Computed values

At the LC-ωPBE-D3(BJ)/SMD//B3LYP-D4 with no outer waters and a literature proton hydration energy level, the aqueous protolysis reaction [In(NH$_3$)(H$_2$O)$_5$]³⁺ ⇄ [In(NH$_3$)(OH)(H$_2$O)$_4$]²⁺ + H⁺ (remark: the same calculation in ωB97M-V/SMD missed its lab check; the method's mean absolute error on like measurements is 4.1 log units) shows a pKa at 25 °C of 2.1. At the PBE0-D3(BJ)/SMD//B3LYP-D4 with no outer waters and a literature proton hydration energy level, the aqueous equilibrium [Mn(OH)(H2O)5]⁺ ⇌ [Mn(OH)2(H2O)3] + H2O + H⁺ (remark: the same calculation in ωB97M-V/SMD missed its lab check; the method's mean absolute error on like measurements is 4.1 log units) shows a pKa at 25 °C of 12.5. At the DLPNO-CCSD(T)/CBS//B3LYP-D4 plus ωB97M-V/SMD solvation with no outer waters and a literature proton hydration energy level, the ionization of the monoanion [Ta(O$_2$)(OH)$_4$(H$_2$O)]⁻ to the dianion [Ta(O$_2$)(OH)$_5$]²⁻ and H⁺ in aqueous media (ligand, in any protonation state: peroxide) (remark: the same calculation in ωB97M-V/SMD missed its lab check; the method's mean absolute error on like measurements is 4.4 log units) shows a pKa at 25 °C of 10.7. At the ωB97M-V/SMD//B3LYP-D4 with no outer waters and a literature proton hydration energy level, the acid dissociation [Ru(H$_2$O)$_6$]²⁺ ⇌ [Ru(OH)(H$_2$O)$_5$]⁺ + H⁺ in water (remark: this method missed its lab check; the method's mean absolute error on like measurements is 4.1 log units) shows a pKa at 25 °C of 8.6 and a standard Gibbs energy of reaction at 25 °C of 48.9 kJ/mol. According to ωB97M-V/SMD//B3LYP-D4 with no outer waters and a literature proton hydration energy, the aqueous-phase deprotonation step [Zn(C$_4$H$_4$O$_6$)(H$_2$O)$_5$] → [Zn(C$_4$H$_4$O$_6$)(OH)(H$_2$O)$_3$]⁻ + H$_2$O + H⁺ (ligand, in any protonation state: L-tartrate) (remark: this method missed its lab check; the method's mean absolute error on like measurements is 4.1 log units) has a pKa at 25 °C of 10.2 and a standard Gibbs energy of reaction at 25 °C of 58.4 kJ/mol. At the ωB97M-V/SMD//B3LYP-D4 with no outer waters and a literature proton hydration energy level, the aqueous-phase deprotonation step [Nb(C$_4$H$_4$O$_6$)(OH)$_3$(H$_2$O)] → [NbO(C$_4$H$_4$O$_6$)(OH)$_2$]⁻ + H$_2$O + H⁺ (ligand, in any protonation state: L-tartrate) (remark: this method missed its lab check; the method's mean absolute error on like measurements is 4.1 log units) shows a pKa at 25 °C of -1.1 and a standard Gibbs energy of reaction at 25 °C of -6.1 kJ/mol. At the r²SCAN-D4/SMD//B3LYP-D4 with 12 explicit outer waters level, the acid dissociation [Pd(H$_2$O)$_4$]²⁺ ⇌ [Pd(OH)(H$_2$O)$_3$]⁺ + H⁺ in water (remark: the same calculation in ωB97M-V/SMD missed its lab check; the method's mean absolute error on like measurements is 2.6 log units; a structure keeps a stray imaginary mode) shows a pKa at 25 °C of 0.1. At the ωB97M-V/SMD//B3LYP-D4 with 12 explicit outer waters level, the acid dissociation [Fe(C$_3$H$_4$N$_2$)(H$_2$O)$_5$]²⁺ ⇌ [Fe(C$_3$H$_4$N$_2$)(OH)(H$_2$O)$_4$]⁺ + H⁺ in water (ligand, in any protonation state: pyrazole) (remark: this method missed its lab check; the method's mean absolute error on like measurements is 1.6 log units) shows a pKa at 25 °C of 6.3 and a standard Gibbs energy of reaction at 25 °C of 36.1 kJ/mol. At the ωB97M-V/SMD//B3LYP-D4 with no outer waters and a literature proton hydration energy level, [Al(SO$_4$)(H$_2$O)$_5$]⁺(aq) = [Al(SO$_4$)(OH)(H$_2$O)$_4$](aq) + H⁺(aq) (ligand, in any protonation state: sulfate) (remark: this method missed its lab check; the method's mean absolute error on like measurements is 4.1 log units) shows a pKa at 25 °C of -0.2 and a standard Gibbs energy of reaction at 25 °C of -1.2 kJ/mol. According to PBE0-D3(BJ)/SMD//B3LYP-D4 with 12 explicit outer waters, the acid dissociation [Ga(C$_2$H$_3$O$_2$)(H$_2$O)$_5$]²⁺ ⇌ [Ga(C$_2$H$_3$O$_2$)(OH)(H$_2$O)$_4$]⁺ + H⁺ in water (ligand, in any protonation state: acetate) (remark: the same calculation in ωB97M-V/SMD missed its lab check; the method's mean absolute error on like measurements is 2.2 log units; a structure keeps a stray imaginary mode) has a pKa at 25 °C of 3.3. According to r²SCAN-D4/SMD//B3LYP-D4 with 12 explicit outer waters, the aqueous equilibrium [Cu(NH2OH)(H2O)5]²⁺ ⇌ [Cu(NH2OH)(OH)(H2O)3]⁺ + H2O + H⁺ (ligand, in any protonation state: hydroxylamine) (remark: the same calculation in ωB97M-V/SMD missed its lab check; the method's mean absolute error on like measurements is 2.6 log units) has a pKa at 25 °C of 2.3. According to PBE0-D3(BJ)/SMD//B3LYP-D4 with no outer waters and a literature proton hydration energy, the acid dissociation [Ce(HO$_2$)(H$_2$O)$_6$]²⁺ ⇌ [Ce(HO$_2$)(OH)(H$_2$O)$_5$]⁺ + H⁺ in water (ligand, in any protonation state: peroxide) (remark: the same calculation in ωB97M-V/SMD missed its lab check; the method's mean absolute error on like measurements is 4.1 log units) has a pKa at 25 °C of 12.3.